Calculated properties

polar Pca2₁ phase of HfO2 with 6.25 cat.% Tm and compensating vacancies on 1.56% of O sites, zero stress, single Hf30Tm2O63 SQS, homogeneous polarization switching via the tetragonal phase by DFT (LDA) (remark: not checked against measurements; the tetragonal structure is distorted) -> polarisation switching barrier 60.4 meV per formula unit, energy of the switched state referenced to the as-built state, dopants staying on the same sites 12.9 meV per formula unit, spontaneous polarisation along c, taken as half the switched charge 52.1 μC cm⁻²
clean Si(001)-2×1, band of the bend of SiH bonded to three Si (2 modes per cell) at the reacting site after the step AsH3(g) → AsH2* + H* (at the two atoms of one dimer (bare Si and bare Si)), 2.4 nm² cell by r2SCAN+rVV10 (remark: not checked against measurements; the product may have lower forms) -> infrared intensity per cell for polarization perpendicular to the surface 0.1 km/mol
POF3* → PF2O* + F* on Rh(100) by optB88-vdW//rev-vdW-DF2 (remark: the same calculation in rev-vdW-DF2 missed its lab check) -> activation energy (Ea) relative to the adsorbed reactant state 0.19 eV, saddle-point energy with respect to the gaseous reactant -0.65 eV
beta-Ga2O3, vacant gallium site next to a zirconium-on-gallium substitution (Va_Ga–Zr_Ga), on Ga bonded to 4 O at 1.84 Å on average and Ga bonded to 4 O at 1.84 Å on average, magnetization 2 μB per cell at charge 0 and 1 μB per cell at charge -1 by DFT-r2SCAN (remark: it has rearranged away from the named sites; one charge is never the lowest (negative U)) -> ΔQ (0/-1) 2.60 amu^½ Å, ΔR_max between charge states 0 and -1 0.20 Å
amorphous In-Ga-Zn oxide (In:Ga:Zn = 1:1:2), Zn atom (with a share of the trapped electrons; neighbours O at 2.07, 2.12 and 2.15 Å; nearest metal Ga at 2.34 Å; 3.4 Å from the defect) at interstitial H (charge -1; as a hydroxyl; nearest metals Ga at 2.3 Å, Zn at 2.5 Å, Ga at 2.5 Å, Ga at 2.8 Å and Zn at 3.0 Å) by DFT-r2SCAN (remark: a learned potential made the glass; metals trap two of the electrons, and in HSE06 such forms are almost never as stable as charge +1; includes a lasting rearrangement of the glass) -> number of s electrons gained within the atom's sphere on introducing the defect 0.11
step H2O* + Cl* -> HCl* + OH* over Al-terminated D0₂₃ ZrAl3(110) by optB88-vdW//rev-vdW-DF2 (remark: the same calculation in rev-vdW-DF2 missed its lab check) -> activation energy relative to the separately adsorbed reactants 0.72 eV
CH2CHCO adsorbed on the Ni(111) surface by optB88-vdW//rev-vdW-DF2 (remark: the same calculation in rev-vdW-DF2 missed its lab check) -> formation energy w.r.t. CH4(g) + H2O(g) + H2(g) 3.28 eV
interstitial H near the interface of HfO2/SiO2 on Si(001), 0.5 Å into amorphous SiO2 from interface 4 (lower Si(001)/SiO2 interface), bonded to 1 O at charge +1 and to 1 Si at charge -1 by DFT-HSE06 (remark: one site in one model; its rebonding leaves an atom further out short of a bond) -> net spin magnetic moment in charge state 0 1 Bohr magnetons, nearest-neighbor distance of the H atom, to Si, charge state 0 1.510 Å, atomic charge of H in the intrinsic atomic orbital basis, charge state 0 -0.10 e, largest Hirshfeld atomic magnetic moment, on Si, in charge state 0 0.41 Bohr magnetons
Al2O3-covered, arsenic-terminated In0.5Ga0.5As(001), added As atom (bonded to 3 As at 2.46 to 2.48 Å; 8.1 Å into the In0.5Ga0.5As from the interface) at As on Ga's site with added H (charge +1; 8.8 Å into the In0.5Ga0.5As from the interface) in a stack by DFT-HSE06 (remark: one small model of the interface; the alloy is an ordered stand-in) -> arsenic partial atomic charge (IAO scheme, ground state) 0.14 e
CH3C(CH)OH* → CH3C(CH)O* + H* on Ir(100) by optB88-vdW//rev-vdW-DF2 (remark: the same calculation in rev-vdW-DF2 missed its lab check) -> activation energy (Ea) relative to the adsorbed reactant state 0.45 eV
zero-bias MIM junction of FE Hf0.5Zr0.5O2(001) (Pca2_1) with W(110) on both sides, 8-cation-plane ordered-alloy film, bcc W electrodes strained to the film's in-plane lattice, abrupt monodomain model, P referenced to cubic fluorite, top electrode's interfacial plane replaced by Ru by PBEsol on r2SCAN+rVV10 geometries (remark: not checked against measurements; an electrode reconstructed) -> ΦBn(P↑) − ΦBn(P↓), averaged over both interfaces 0.05 eV, energy difference between polarization states (up minus down) -0.58 J m⁻²
zero-bias MIM junction of FE HfO2(111) (Pca2_1) with Ru(0001) on both sides, 6 cation planes thick, hcp Ru strained to fit the film, abrupt single-domain model, polarization counted from cubic fluorite, with 1 O added for each outermost cation at its top interface, at the top electrode by RPBE on r2SCAN+rVV10 geometries (remark: the same calculation in r2SCAN+rVV10 missed its lab check; includes any change in the interface's bonding) -> Φn(P away from electrode) − Φn(P toward electrode) -0.09 eV
an extra Rh atom in silicon-rich hydrogenated amorphous silicon nitride (SiN:H) with 13% H, charge 0, mean over cells by DFT-r2SCAN (remark: the glass is a bond-switching model) -> total spin magnetic moment at the top of the migration barrier 1 Bohr magnetons, closest-atom distance from Rh in the transition-state configuration for migration 1.88 Å, strain energy of the amorphous host at the migration saddle point 0.94 eV
Si–Si bond breaking by F⁻ attack on SiH(SiH3)2-SiH3 in water (cluster model for Si), no added explicit waters, c(etchant) = 1 mol dm⁻³, via an associative pathway by LC-ωPBE-D3(BJ)/SMD//B3LYP-D4 (remark: this method missed its lab check; the change with temperature is unreliable; rough, as its top isn't a saddle; with so few waters the barrier may be far off) -> decadic logarithm of the Eyring–Polanyi rate per bond in s⁻¹ at 80 °C with etchant at 1 mol dm⁻³ 1.4
surface step PtF6* + H* → PtF5* + HF* on the (111) face of platinum by optB88-vdW//rev-vdW-DF2 (remark: this method puts whole depositions too far uphill) -> reaction energy E_rxn, non-interacting separate adsorbates -0.78 eV
sphalerite-structure Al0.75Sc0.25N:(Mg,Zr) with 2.08 at.% Mg and 2.08 at.% Zr relative to all cations, relaxed lattice parameters and positions (zero stress), one Al34Sc12ZrMgN48 SQS, no configurational averaging by r2SCAN+rVV10 -> effective CN of Zr 4.0, mean bond length around Zr 2.060 Å, effective CN of N 3.8, mean bond length around N 1.941 Å